DFT results

According to r²SCAN, Ra3SrCa2Mo2O12 (space group P-4m2, #115) has a mean Bader basin volume (Ra) of 25.3 Å³, a mean Bader basin volume (Sr) of 18.3 Å³, a mean Bader basin volume (Ca) of 10.8 Å³, a mean Bader basin volume (Mo) of 8.3 Å³ and a mean Bader basin volume (O) of 13.9 Å³.
At the r²SCAN level, Zr2Zn2In (space group P4/mbm, #127) shows a mean Bader basin volume (Zr) of 16.4 Å³, a mean Bader basin volume (Zn) of 18.8 Å³ and a mean Bader basin volume (In) of 24.4 Å³.
At the r2SCAN+rVV10 level, MnAuTe4 (space group C2/m, #12) shows a mean Bader basin volume (Mn) of 13.0 Å³, a mean Bader basin volume (Au) of 23.1 Å³ and a mean Bader basin volume (Te) of 31.0 Å³.
At the r²SCAN level, ErNi4Cd (space group F-43m, #216) shows a mean Bader basin volume (Er) of 13.9 Å³, a mean Bader basin volume (Ni) of 13.1 Å³ and a mean Bader basin volume (Cd) of 16.7 Å³.
At the r²SCAN level, Hf2Fe2Ir2ZnAl (space group P-4m2, #115) shows a mean Bader basin volume (Hf) of 12.4 Å³, a mean Bader basin volume (Fe) of 14.0 Å³, a mean Bader basin volume (Ir) of 24.5 Å³, a mean Bader basin volume (Zn) of 12.5 Å³ and a mean Bader basin volume (Al) of 6.6 Å³.
According to r²SCAN, NiPt (space group Cmmm, #65) has a mean Bader basin volume (Ni) of 10.9 Å³ and a mean Bader basin volume (Pt) of 15.7 Å³.
According to r²SCAN, SrLa3Au2 (space group Pmc21, #26) has a mean Bader basin volume (Sr) of 22.1 Å³, a mean Bader basin volume (La) of 27.9 Å³ and a mean Bader basin volume (Au) of 41.2 Å³.
According to r2SCAN+rVV10, C6H4AgNO2 (space group P21/c, #14) has a mean Bader basin volume (Ag) of 22.3 Å³, a mean Bader basin volume (C) of 8.7 Å³, a mean Bader basin volume (O) of 15.5 Å³, a mean Bader basin volume (N) of 12.7 Å³ and a mean Bader basin volume (H) of 5.4 Å³.
According to r2SCAN+rVV10, CoIrTe4 (space group P2/m, #10) has a mean Bader basin volume (Co) of 12.3 Å³, a mean Bader basin volume (Ir) of 20.1 Å³ and a mean Bader basin volume (Te) of 27.1 Å³.
At the r²SCAN level, Y4PtAu3 (space group Pmm2, #25) shows a mean Bader basin volume (Y) of 15.8 Å³, a mean Bader basin volume (Pt) of 30.9 Å³ and a mean Bader basin volume (Au) of 31.0 Å³.
At the r2SCAN+rVV10 level, C10H12Br8MnN6 (space group P-1, #2) shows a mean Bader basin volume (Mn) of 14.6 Å³, a mean Bader basin volume (C) of 8.7 Å³, a mean Bader basin volume (N) of 15.3 Å³, a mean Bader basin volume (H) of 3.7 Å³ and a mean Bader basin volume (Br) of 38.4 Å³.
At the r²SCAN level, MnAl3 (space group Pmmn) shows a mean Bader basin volume (Mn) of 17.1 Å³ and a mean Bader basin volume (Al) of 13.4 Å³.
According to r²SCAN, Sc5Au4Ga (space group P4/mmm, #123) has a mean Bader basin volume (Sc) of 11.2 Å³, a mean Bader basin volume (Au) of 27.8 Å³ and a mean Bader basin volume (Ga) of 25.1 Å³.
At the r2SCAN+rVV10 level, C4H12Cl2CuN20 (space group P4nc, #104) shows a mean Bader basin volume (Cu) of 9.4 Å³, a mean Bader basin volume (C) of 4.9 Å³, a mean Bader basin volume (N) of 13.1 Å³, a mean Bader basin volume (H) of 2.7 Å³ and a mean Bader basin volume (Cl) of 27.1 Å³.
According to r²SCAN, CdThTeO6 (space group P-31c, #163) has a mean Bader basin volume (Cd) of 14.3 Å³, a mean Bader basin volume (Th) of 18.6 Å³, a mean Bader basin volume (Te) of 8.4 Å³ and a mean Bader basin volume (O) of 14.3 Å³.
At the r2SCAN+rVV10 level, Gd6FeCl10 (space group P-1, #2) shows a mean Bader basin volume (Gd) of 18.5 Å³, a mean Bader basin volume (Fe) of 26.5 Å³ and a mean Bader basin volume (Cl) of 32.2 Å³.
According to r2SCAN+rVV10, Cs3GaBr4 (space group Pmn21) has a mean Bader basin volume (Cs) of 40.6 Å³, a mean Bader basin volume (Ga) of 32.5 Å³ and a mean Bader basin volume (Br) of 45.2 Å³.
According to r²SCAN, Li8CoN3 (space group C2/m, #12) has a mean Bader basin volume (Li) of 3.5 Å³, a mean Bader basin volume (Co) of 23.6 Å³ and a mean Bader basin volume (N) of 25.9 Å³.
At the r²SCAN level, CaNi6B4 (space group P-3m1, #164) shows a mean Bader basin volume (Ca) of 14.4 Å³, a mean Bader basin volume (Ni) of 13.4 Å³ and a mean Bader basin volume (B) of 8.5 Å³.
At the r2SCAN+rVV10 level, Sc2OCl3 (space group C2/m, #12) shows a mean Bader basin volume (Sc) of 10.4 Å³, a mean Bader basin volume (O) of 12.9 Å³ and a mean Bader basin volume (Cl) of 27.3 Å³.
According to r²SCAN, HfCoIn5 (space group P4/mmm) has a mean Bader basin volume (Hf) of 17.5 Å³, a mean Bader basin volume (Co) of 15.1 Å³ and a mean Bader basin volume (In) of 22.4 Å³.
According to r2SCAN+U, Ba2MgFe2B2P4O18 (space group P-1, #2) has a mean Bader basin volume (Ba) of 23.6 Å³, a mean Bader basin volume (Mg) of 5.7 Å³, a mean Bader basin volume (Fe) of 10.0 Å³, a mean Bader basin volume (B) of 1.2 Å³, a mean Bader basin volume (P) of 2.8 Å³ and a mean Bader basin volume (O) of 14.8 Å³.
At the r²SCAN level, Ir3Ge4 (space group Pnma, #62) shows a mean Bader basin volume (Ir) of 19.3 Å³ and a mean Bader basin volume (Ge) of 13.4 Å³.
According to r²SCAN, La4AgN (space group Pmmn) has a mean Bader basin volume (La) of 33.2 Å³, a mean Bader basin volume (Ag) of 39.0 Å³ and a mean Bader basin volume (N) of 15.8 Å³.
According to r2SCAN+rVV10, Ba2Pt3AuSb4 (space group P-4m2, #115) has a mean Bader basin volume (Ba) of 25.3 Å³, a mean Bader basin volume (Pt) of 25.4 Å³, a mean Bader basin volume (Au) of 24.1 Å³ and a mean Bader basin volume (Sb) of 23.4 Å³.
According to r²SCAN, PbPa2O6 (space group P-3m1, #164) has a mean Bader basin volume (Pb) of 20.4 Å³, a mean Bader basin volume (Pa) of 15.2 Å³ and a mean Bader basin volume (O) of 13.0 Å³.
According to r2SCAN+rVV10, Rb2Pu2ZrSe6 (space group C2/m) has a mean Bader basin volume (Rb) of 29.2 Å³, a mean Bader basin volume (Pu) of 21.5 Å³, a mean Bader basin volume (Zr) of 13.8 Å³ and a mean Bader basin volume (Se) of 37.7 Å³.
According to r2SCAN+U+rVV10, K2LiTiBr6 (space group P21/c, #14) has a mean Bader basin volume (K) of 21.2 Å³, a mean Bader basin volume (Li) of 4.0 Å³, a mean Bader basin volume (Ti) of 10.4 Å³ and a mean Bader basin volume (Br) of 37.3 Å³.
At the r²SCAN level, MoNi5Pt6 (space group Cmmm) shows a mean Bader basin volume (Mo) of 11.8 Å³, a mean Bader basin volume (Ni) of 10.2 Å³ and a mean Bader basin volume (Pt) of 16.4 Å³.
According to r2SCAN+rVV10, Sr4BiAs2 (space group I-42d, #122) has a mean Bader basin volume (Sr) of 21.0 Å³, a mean Bader basin volume (Bi) of 52.0 Å³ and a mean Bader basin volume (As) of 44.5 Å³.
At the r²SCAN level, Cs2RaP2O6 (space group R-3m, #166) shows a mean Bader basin volume (Cs) of 35.3 Å³, a mean Bader basin volume (Ra) of 28.8 Å³, a mean Bader basin volume (P) of 5.5 Å³ and a mean Bader basin volume (O) of 18.3 Å³.
According to r²SCAN, Zr2Ti2BiAs (space group I4mm) has a mean Bader basin volume (Zr) of 17.4 Å³, a mean Bader basin volume (Ti) of 13.9 Å³, a mean Bader basin volume (Bi) of 30.9 Å³ and a mean Bader basin volume (As) of 25.0 Å³.